Calculated properties

CaAl2SiC3 in P63mc was studied in r²SCAN, where its high-frequency dielectric constant ε∞ (r2SCAN) equals 7.77.
ZnInAsTe in Pmn21 was studied in r²SCAN, where its high-frequency dielectric constant ε∞ (r2SCAN) equals 9.91.
InGa3N4 in I-42m was studied in r²SCAN, where its high-frequency dielectric constant ε∞ (r2SCAN) equals 6.14.
GaO in R-3m was studied in r²SCAN, where its high-frequency dielectric constant ε∞ (r2SCAN) equals 5.01.
Within r²SCAN, monoclinic ordered AgAlTe1.5Se0.5 in C2 is found to have a high-frequency dielectric constant ε∞ (r2SCAN) of 7.27.
Rb3Sc2AlF12 in P31 was studied in r²SCAN, where its high-frequency dielectric constant ε∞ (r2SCAN) equals 2.01.
monoclinic Ge2SiN4 in P2_1/m was studied in r²SCAN, where its high-frequency dielectric constant ε∞ (r2SCAN) equals 4.49.
hexagonal CaMg2Te3 in P6_3/mmc was studied in r²SCAN, where its high-frequency dielectric constant ε∞ (r2SCAN) equals 6.95.
Within r²SCAN, rhombohedral tricalcium tungstate in R-3 is found to have a high-frequency dielectric constant ε∞ (r2SCAN) of 3.72.
Within r²SCAN, orthorhombic Cd2As2Te in P222_1 is found to have a high-frequency dielectric constant ε∞ (r2SCAN) of 10.08.
monoclinic HfSn3O8 in P2 was studied in r²SCAN, where its high-frequency dielectric constant ε∞ (r2SCAN) equals 4.20.
Within r²SCAN, TaAsO4 in P21/c is found to have a high-frequency dielectric constant ε∞ (r2SCAN) of 4.46.
BeZn2Si3As6 in Pna21 was studied in r²SCAN, where its high-frequency dielectric constant ε∞ (r2SCAN) equals 10.31.
Within r²SCAN, monoclinic zirconium trisulphide in P2_1/m is found to have a high-frequency dielectric constant ε∞ (r2SCAN) of 6.98.
Within r²SCAN, rhombohedral ordered Mg0.5Hg0.5O in R-3m is found to have a high-frequency dielectric constant ε∞ (r2SCAN) of 4.89.
Within r²SCAN, tetragonal LiBaAl3N4 in P4_2/m is found to have a high-frequency dielectric constant ε∞ (r2SCAN) of 4.98.